DFT results

| Formula | Case | Method | Remark | Result |
|---|---|---|---|---|
| hydroxyl-covered monoclinic HfO$_2$($\bar{1}$11) with OH densities of 2.3 nm⁻² (terminal) and 2.3 nm⁻² (bridging) | Hf atom (bonded to 3 N and 5 C) of intact adsorbed HfCp(NMe2)3, adsorbed at a surface density of 0.76 × 10¹⁴ per cm² | PBEsol ΔSCF on r2SCAN+rVV10 geometries | not checked against measurements; less sure for a transition metal in a compound | hafnium 4f7/2 binding energy minus that of hafnium bonded to 3 nitrogen and 5 carbon atoms in gaseous HfCp(NMe2)3 0.73 eV |
| dried non-crystalline SiO$_2$ with strained, surface-exposed Si and free OH at an areal density of 1.4 nm⁻² | Hf atom (bonded to 4 Cl, and to O of the surface) of intact adsorbed HfCl4, adsorbed at a surface density of 0.69 × 10¹⁴ per cm² | PBEsol ΔSCF on r2SCAN+rVV10 geometries | not checked against measurements; one small patch, and a learned potential made the glass; the surface is metastable, as it has a lower form; at best metastable, as a reacted form is lower; less sure for a transition metal in a compound | Hf 4f7/2 core-level shift with respect to Hf bound to 4 Cl atoms in gaseous HfCl$_4$ -0.86 eV |